First-principles data

Formula & Symmetry & Case & Method & Remark & Result \\
\hline
zinc blende AlAs & - & F$_{i}$, q = -1, no scattering by free electrons or holes & r2SCAN + T-matrix and Boltzmann transport & this method missed its lab check on dopants that give free carriers; the defect's scattering is probably a little low & concentration of defects at which the phonon thermal conductivity at 300 K falls by 10% 5.1e+18 per cm³; concentration of defects at which the phonon thermal conductivity at 300 K falls by 50% 7.4e+19 per cm³ \\
c-BN & - & Co$_{B}$, neutral charge state, spin magnetic moment 2 μ$_{B}$ & r2SCAN + T-matrix and Boltzmann transport & this method missed its lab check; leaves out scattering by the defect's spin or reorientation; rough, as its electronic state depends on the k-points; the force constants are rough & concentration of defects at which the phonon thermal conductivity at 300 K falls by 10% 2.6e+18 per cm³; concentration of defects at which the phonon thermal conductivity at 300 K falls by 50% 4.3e+19 per cm³ \\
2H-AlN & - & Ru$_{i}$, q = +2, w/o free-carrier scattering, directional avg. & r2SCAN + T-matrix and Boltzmann transport & this method missed its lab check on dopants that give free carriers; the defect's scattering is probably a little low & concentration of defects at which the phonon thermal conductivity at 300 K falls by 10% 3.4e+18 per cm³; concentration of defects at which the phonon thermal conductivity at 300 K falls by 50% 4.2e+19 per cm³ \\
4H-CSi & - & As$_{i}$, 4H polytype, neutral, 1 unpaired electron, direction-averaged & HSE06 (partly with r2SCAN force constants) + T-matrix and Boltzmann transport & the same calculation in r2SCAN missed its lab check; leaves out scattering by the defect's spin or reorientation; from a small supercell, whose images affect the defect strongly & concentration of defects at which the phonon thermal conductivity at 300 K falls by 10% 1.2e+18 per cm³; concentration of defects at which the phonon thermal conductivity at 300 K falls by 50% 2.6e+19 per cm³ \\
ZB InP & - & Al$_{i}$, +2 charge state with 1 unpaired e⁻, excluding scattering by free carriers & PBEsol (partly with r2SCAN force constants) + T-matrix and Boltzmann transport & the same calculation in r2SCAN missed its lab check on dopants that give free carriers; the defect's scattering is probably a little low; leaves out scattering by the defect's spin or reorientation & concentration of defects at which the phonon thermal conductivity at 300 K falls by 10% 4.4e+18 per cm³; concentration of defects at which the phonon thermal conductivity at 300 K falls by 50% 6.8e+19 per cm³ \\
ZnInGaO$_{4}$ (zinc indium gallium oxide) & R3m & As$_{O}$, direction-averaged, neutral defects on Ga1Zn3-coordinated oxygen sites of the ordered structure, 1 unpaired spin each & HSE06 (partly with r2SCAN force constants) + T-matrix and Boltzmann transport & the same calculation in r2SCAN missed its lab check; leaves out scattering by the defect's spin or reorientation; the real, disordered material conducts heat much less well & concentration of defects at which the phonon thermal conductivity at 300 K falls by 10% 6.9e+18 per cm³; concentration of defects at which the phonon thermal conductivity at 300 K falls by 50% 1.5e+20 per cm³ \\
diamond cubic Si & Fd-3m & Te$_{Si}$, charge-neutral & PBEsol (partly with r2SCAN force constants) + T-matrix and Boltzmann transport & the same calculation in r2SCAN missed its lab check; rough, as its electronic state depends on the k-points; sensitive to a small gap between the defect's levels & concentration of defects at which the phonon thermal conductivity at 300 K falls by 10% 1.9e+18 per cm³; concentration of defects at which the phonon thermal conductivity at 300 K falls by 50% 4.5e+19 per cm³ \\
tetragonal rutile O$_{2}$Sn & - & Al$_{Sn}$, charge q = 0, spin moment 1 μ$_{B}$, orientationally averaged & r2SCAN + T-matrix and Boltzmann transport & this method missed its lab check; leaves out scattering by the defect's spin or reorientation; sensitive to a small gap between the defect's levels & concentration of defects at which the phonon thermal conductivity at 300 K falls by 10% 2e+19 per cm³; concentration of defects at which the phonon thermal conductivity at 300 K falls by 50% 2.7e+20 per cm³ \\
C & Fd-3m & Bi on C's site, neutral, 1 unpaired electron & PBEsol (partly with r2SCAN force constants) + T-matrix and Boltzmann transport & the same calculation in r2SCAN missed its lab check; leaves out scattering by the defect's spin or reorientation; from a small supercell, whose images affect the defect strongly & concentration of defects at which the phonon thermal conductivity at 300 K falls by 10% 1e+18 per cm³; concentration of defects at which the phonon thermal conductivity at 300 K falls by 50% 1.5e+19 per cm³ \\
c-AsB & - & Mo$_{i}$, charge-neutral & r2SCAN + T-matrix and Boltzmann transport & this method missed its lab check & concentration of defects at which the phonon thermal conductivity at 300 K falls by 10% 2.1e+17 per cm³; concentration of defects at which the phonon thermal conductivity at 300 K falls by 50% 2.2e+18 per cm³ \\
wurtzite InN & P63mc & As on N's site, neutral, averaged over directions & r2SCAN + T-matrix and Boltzmann transport & this method missed its lab check & concentration of defects at which the phonon thermal conductivity at 300 K falls by 10% 5.2e+18 per cm³; concentration of defects at which the phonon thermal conductivity at 300 K falls by 50% 9.1e+19 per cm³ \\
wurtzite OZn & P6$_{3}$mc & C$_{i}$, charge state +1, 1 unpaired electron, free-carrier scattering neglected, directionally averaged & HSE06 (partly with r2SCAN force constants) + T-matrix and Boltzmann transport & the same calculation in r2SCAN missed its lab check on dopants that give free carriers; the defect's scattering is probably a little low; leaves out scattering by the defect's spin or reorientation; from a small supercell, whose images affect the defect strongly; rough, as an atom is too loosely held to be harmonic & concentration of defects at which the phonon thermal conductivity at 300 K falls by 10% 1.4e+19 per cm³; concentration of defects at which the phonon thermal conductivity at 300 K falls by 50% 2.3e+20 per cm³ \\
wurtzite GaN & - & Ta$_{i}$, q = +3, w/o free-carrier scattering, directional avg. & PBEsol (partly with r2SCAN force constants) + T-matrix and Boltzmann transport & the same calculation in r2SCAN missed its lab check on dopants that give free carriers; the defect's scattering is probably a little low; rough, as a distortion around the defect is nearly unstable & concentration of defects at which the phonon thermal conductivity at 300 K falls by 10% 1.1e+18 per cm³; concentration of defects at which the phonon thermal conductivity at 300 K falls by 50% 1.6e+19 per cm³ \\
corundum-type Ga$_{2}$O$_{3}$ & - & Cu$_{Ga}$, charge q = 0, 2S = 2, direction-averaged & PBEsol (partly with r2SCAN force constants) + T-matrix and Boltzmann transport & the same calculation in r2SCAN missed its lab check; leaves out scattering by the defect's spin or reorientation & concentration of defects at which the phonon thermal conductivity at 300 K falls by 10% 8.4e+20 per cm³ \\